Compound & System & Functional & Computed band gap [eV] \\
\hline
Ti4RhAg & (110) film, about 8 Å thick & HSE & 0.00 \\